First-principles data

With HSE06+D3, we obtain for GeTe2Se2S6O18F6 (P-1, #2) a computed least direct gap of 2.11 eV, a density of 3.08 g/cm³ and an energy above competing phases of 25 meV/atom. With r2SCAN+U, we obtain for a (100)-oriented double perovskite La2NiMnO6 surface (P21/c, #14) a surface energy of 1.5 J/m². Calculations on TiWN2 (P63/mmc, #194) with DFT (PBEsol) yield a volume of 10 Å³ per atom. With r2SCAN meta-GGA, we obtain for MgMnB4 (Pbam) a density of 3.90 g/cm³, an energy above competing phases of -5 meV/atom, a cohesive energy of 5.25 eV/atom and a states at Fermi level of 0.11 per eV per atom. Calculations on a (210)-oriented WOI4 surface (I4/m, #87) with r2SCAN meta-GGA yield a surface energy of 0.1 J/m². Calculations on a (105)-oriented TlCu2Se2 surface (I4/mmm, #139) with r2SCAN meta-GGA yield a surface energy of 0.3 J/m². With Boltzmann equation in r2SCAN, with Gd's mass set to 45, we obtain for Gd2Ge2O7 (Fd-3m) (temperature: 300, mass of: Gd, mass: 45.0) a mean width of the phonons, as a share of their frequency, at 300 K by the Boltzmann equation in r2SCAN, with one element's mass changed of 2.41 %, a share of the lattice thermal conductivity that is tunnelling between modes at 300 K by the Boltzmann equation in r2SCAN, with one element's mass changed of 9.60 %, a share of the heat-carrying phonons' scattering that is by four-phonon collisions at 300 K by the Boltzmann equation in r2SCAN, with one element's mass changed of 4.2 % and a free path beyond which half of the heat is carried at 300 K by the Boltzmann equation in r2SCAN, with one element's mass changed of 42.1 nm. Calculations on Si6As8Se3 (P31m, #157) with TASK yield a computed excess of the least direct gap over the band gap in TASK of 0.10 eV. Calculations on MgZn2O3 (Cmc21, #36) (temperature: 300) with Boltzmann equation in PET-MAD, on a structure that the potential relaxed and DFT didn't yield a share of the lattice thermal conductivity that is tunnelling between modes at 300 K by the Boltzmann equation in a learned potential of 0.74 %, a share of the heat-carrying phonons' scattering that is by four-phonon collisions at 300 K by the Boltzmann equation in a learned potential of 7.0 %, a free path beyond which half of the heat is carried at 300 K by the Boltzmann equation in a learned potential of 129.4 nm, a lattice thermal conductivity along a at 300 K by the Boltzmann equation in a learned potential of 23.12 W/(m K), a lattice thermal conductivity along b at 300 K by the Boltzmann equation in a learned potential of 25.36 W/(m K) and a lattice thermal conductivity along c at 300 K by the Boltzmann equation in a learned potential of 30.45 W/(m K). With r2SCAN+U, we obtain for a (110)-oriented garnet-type Li3Lu3Mo2O12 surface a surface energy of 0.9 J/m². With AMSET without the carriers' screening of phonons (r2SCAN's bands fitted to HSE06's, with spin-orbit coupling), we obtain for Ag3CuSi2Te6 (P1, #1) (temperature: 300, bands: hse06, carriers: holes, doping: 19) a Seebeck coefficient with 10¹⁹ holes per cm³ at 300 K by AMSET of 202 μV/K, a peak power factor with holes at 300 K by AMSET of 9.0 μW/(cm K²), a peak power factor with holes at 300 K by AMSET along the best axis of 15.2 μW/(cm K²), a ratio of the best axis's peak power factor with holes at 300 K by AMSET to the worst axis's at that doping of 3.6 and a peak figure of merit with holes at 300 K for an assumed lattice of 0.23. Calculations on HfPdAu (I4mm, #107) with r2SCAN meta-GGA yield a bulk modulus of 177 GPa. With r2SCAN meta-GGA, we obtain for TiNb2Al (Ama2, #40) (remark: the magnetic order is undecided) a largest atomic moment of 0.22 μB, a magnetisation of 0.08 T, a size of the spin polarisation at Fermi level of 1 % and a lead of parallel spins over the best other order of 0.2 meV per magnetic atom. Calculations on Fe2Co (Cmcm) with r2SCAN meta-GGA yield a formation energy of -0.2 eV per atom. Calculations on CuAuAsP3 (P-1, #2) with HSE06 hybrid DFT yield a computed least direct gap of 0.91 eV. Calculations on Hg8Mo3O13 (P2/c, #13) with r2SCAN+rVV10 (remark: without LO-TO splitting) yield a highest zone-center phonon of 921 cm⁻¹.